Simulation summary

[r2SCAN] PdCu3Al4 [P4/mmm]: V_zz at the Pd nucleus = 1.36 ×10²¹ V/m², EFG asymmetry (Pd) = 0.00, Pd NQCC (absolute value) = 21.8 MHz, highest ν_NQR(Pd) = 6.53 MHz
[r²SCAN+rVV10] Br4InLiNa2 [Cmcm, orthorhombic]: electron effective mass along [100] = 0.77 m_0, effective electron mass in the c direction = 1.1 m_0, effective electron mass in the b direction = 3.1 m_0
[r²SCAN+rVV10] C4H8B8N2 [C2/c, monoclinic]: electron DOS effective mass = 9.1 m_0, effective density of states for electrons at room temperature = 6.9e+20 cm^-3, splitting between the lowest and second-lowest conduction bands = 0.00 eV, effective mass (holes) = 2.2 m_0, m_dh* = 2.8 m_0, N_V (300 K) = 1.2e+20 cm^-3
[r2SCAN] Ca2Pd2AgAu5 [P4/mbm]: ħω_p = 4.55 eV, root-mean-square Fermi velocity = 7.80 ×10⁵ m/s, ρ_0 × λ = 20.0 ×10⁻¹⁶ Ω m², minimum plasma frequency = 4.06 eV, highest plasma frequency ω_p in any direction = 4.78 eV, resistivity scaling figure of merit ρλ for the best axis = 18.8 ×10⁻¹⁶ Ω m²
[r2SCAN] AuTiZn [P-6m2, hexagonal]: ε_2^inter(3 eV) = 8.3, ε_2^inter(5 eV) = 8.5
[r2SCAN] BaZn2O3 [Immm]: stiffness coefficient c44 = 58.5 GPa, stiffness coefficient c55 = 45.2 GPa, stiffness coefficient c66 = 85.0 GPa
[r²SCAN+rVV10] C28H28CoN2O6 [P-1, triclinic]: formation energy from the elements = -0.22 eV atom⁻¹
[r²SCAN+rVV10 shifted to the HSE06 gap] AsNa2Rb [Pmmn, orthorhombic]: RI at 589 nm (along a) = 2.81, b-axis refractive index at 589 nm = 2.86, n (E ∥ c, λ = 589 nm) = 3.10
[r2SCAN] Nb2Ru5Ta [Pbam, orthorhombic]: ρλ product along the least favorable axis = 32.8 ×10⁻¹⁶ Ω m²
[r²SCAN+rVV10] C18H16N2S2 [P21/c, monoclinic]: VB1–VB2 splitting = 0.00 eV
[r2SCAN] La2MgAl3 [R-3m]: ε_1 at 633 nm = -2.4, ε″(633 nm) = 28
[r2SCAN] CoPTi2 [P21/m, monoclinic]: V_zz at the Co nucleus = -1.37 ×10²¹ V/m², EFG asymmetry (Co) = 0.11, Co NQCC (absolute value) = 13.9 MHz, highest ν_NQR(Co) = 2.99 MHz, V_zz at the P nucleus = 0.82 ×10²¹ V/m², EFG asymmetry (P) = 0.21